DFT results

| formula | case | theory | remark | lg(k/s⁻¹) per bond from Eyring theory at 80 °C and c(preassociated etchant) = 1 mol/L |
|---|---|---|---|---|
| Ta–O bond cleavage in TaO(OH)<sub>2</sub>-OTaO(OH)<sub>2</sub> (Ta<sub>2</sub>O<sub>5</sub> cluster model) by two HF molecules in aqueous solution | 3 further explicit waters, etchant at 1 mol/L, its parts already together, a path on which the metal first binds the new group | PBE0-D3(BJ)/SMD//B3LYP-D4 | this method missed its lab check; the change with temperature is unreliable; rough, as its top isn't a saddle; the metal has fewer neighbors than in many solids, so may react far more easily than its film; the metal may hold too few waters; ωB97M-V's barriers on metals are below measured ones; forms with a further bridge, which can be much lower, were left out | 3.6 |